First-principles data

formula, case, method, remark, result
amorphous InGaZnO₄ (a-InGaZnO₄), "O atom (neighbours Ga at 1.91 Å (which has 4 O), Zn at 1.93 Å (4 O), Zn at 2.13 Å (4 O), In at 2.18 Å (3 O); 2.52 Å from the defect) at an O vacancy (charge 0; the missing O was bonded to 3 In and 1 Zn; nearest metals In at 1.3 Å, In at 2.1 Å, Zn at 2.2 Å, In at 2.9 Å and Ga at 3.0 Å)", r2SCAN meta-GGA, not checked against measurements; a learned potential made the glass; with the core hole its sign may differ, initial-state O 1s binding-energy shift (relative to its element's mean in the defect-free film) 0.36 eV; initial-state O 1s binding-energy shift (relative to the same atom without the defect) 0.57 eV
stack of monoclinic HfO2(010) between W(110) electrodes, interface 1, LAK, one small model of the interface; the same calculation in HSE06 failed its lab check on electron barriers, hole barrier from the Fermi level to the oxide's VBM 3.63 eV